| Crystal | Symmetry | System | Functional | Remark | Maximum zone-center phonon frequency (no LO-TO splitting) [cm^-1] |
|---|---|---|---|---|---|
| intermetallic Y2PdAg | P4/mmm | +2% (110) biaxial strain, out-of-plane dimension fixed | PET-OMat-S (machine-learned potential) | without LO-TO splitting | 144 |
| Al1 As2 In3 P2 | P3m1 | -3% [1-100] uniaxial strain | r2SCAN | without LO-TO splitting | 382 |
| MAX-phase Mo2GaC | - | +1% isotropic strain within the (0001) plane | PBEsol | without LO-TO splitting | 617 |
| Bi1 La1 O2 S1 | P3m1 | - | PET-OMAD-S (machine-learned potential) | without LO-TO splitting | 365 |
| titanium silicide Ti5Si | Cmmm | - | PBEsol | doubtful: it relaxed to a cell whose proportions differ from the given one's by over 8%; without LO-TO splitting | 303 |
| intermetallic MnFe2Ni | I4/mmm | +2% isotropic strain within the (001) plane | PET-OMat-S (machine-learned potential) | without LO-TO splitting | 260 |
| intermetallic KMgBi | P4/nmm | - | r2SCAN | without LO-TO splitting | 252 |
| BaIn2O4 | I41/amd | - | SevenNet-l3i5 (machine-learned potential) | without LO-TO splitting | 563 |
| 4H-Ag | P63/mmc | +2% isotropic strain within the (0001) plane | r2SCAN | without LO-TO splitting | 168 |
| C4 Mo2 Si1 Ta1 | P3m1 | - | HSE06 | without LO-TO splitting | 752 |
| Cd2 S2 Se3 Zn3 | Imm2 | +1% isotropic strain within the (001) plane | PBEsol | without LO-TO splitting | 291 |
| Cd6 S1 Te5 | P-3m1 | - | PBEsol | without LO-TO splitting | 180 |